Formula, Space group, System, Theory, Remark, Result, lab value
cesium titanium telluride (CsTi3Te3), P63/m, -, r2SCAN+rVV10, -, formation enthalpy -0.94 eV per atom, -
osmium platinum phosphide (OsPtP4), P21, -, r²SCAN, -, average volume per atom 15.6 Å^3/atom, -
DyPtAl, Pnma, -, r²SCAN, -, bulk elastic modulus 124 GPa, -
silver magnesium tin telluride (Ag2MgSnTe4), I-42m, temperature: 300, Boltzmann equation in r2SCAN, -, "κ_l,avg (300 K, phonon BTE, r2SCAN) 1.24 W m-1 K-1; smallest eigenvalue of the κ_L tensor at 300 K (r2SCAN-BTE) 1.04 W m-1 K-1; κ_L anisotropy (max/min) at 300 K from the r²SCAN phonon BTE 1.29; mean relative phonon linewidth at 300 K (r2SCAN) 4.5 %; relative coherence contribution to the lattice thermal conductivity at 300 K (BTE, r2SCAN) 6.94 %", -
NaAsTe2, I41md, (310) surface plane, r²SCAN, -, surface energy γ 0.23 J/m², -
strontium cadmium iridium oxide (Sr2CdIrO6), P21/c, -, r²SCAN, -, average volume per atom 13.6 Å^3/atom, -
Ni3DyLaP3O, P4/nmm, -, "a learned potential, on a structure that the potential relaxed and DFT didn't", -, "mean atomic volume of the structure optimised with a machine-learned potential and not with DFT 14.93 Å^3/atom; ΔE_f with both energy and relaxation from an ML potential instead of DFT -1.528 eV per atom; ΔE_MLIP vs. competing phases (MLIP-relaxed, not DFT-relaxed) 29 meV atom⁻¹", -
Se5S, P2/c, -, HSE, -, theoretical energy band gap 1.85 eV, -
aluminum vanadium sulfide (AlVS4), I222, (100) surface plane, r2SCAN+rVV10, -, ionization potential (IP) 6.48 eV, -
Al2Be2CSe3, P-4m2, -, HSE, -, theoretical energy band gap 1.60 eV, -
gallium aluminum antimonide (GaAlSb2), R3m, -, r2SCAN+rVV10, -, bulk elastic modulus 57 GPa, -
Mn2AgLaBa3O9, P321, -, r²SCAN, -, crystal density 6.53 g/cm³; decomposition energy (negative if stable) 66 meV atom⁻¹; cohesive energy E_c 5.36 eV per atom, -
Ni2Ga2Al, P-3m1, -, r²SCAN, -, bulk elastic modulus 145 GPa, -
aluminum oxide (Al2O3), C2/m, -, r²SCAN, -, bulk elastic modulus 173 GPa, "Al2O3 (trigonal, R-3c): bulk modulus = 251 GPa (polycrystal, 293 K)"
magnesium gallium aluminum oxide (MgGaAlO4), P4122, (001) surface plane, r²SCAN, may be polar, surface energy γ 2.30 J/m², -
InS, P63/mmc, "gap: HSE06, wavelength: 589, thickness: 500", "r2SCAN with spin-orbit coupling, by independent particles and with the shift to HSE06's gap", -, variation of the optical absorption onset with polarisation (SOC included) 1.36 eV; linear absorption coefficient at a wavelength of 589 nm including spin-orbit effects 2.03 per μm; maximum theoretical photovoltaic efficiency of a 500 nm thick absorber layer including spin-orbit coupling 24.8 %; independent-particle electronic dielectric constant ε_∞ with SOC 6.59, -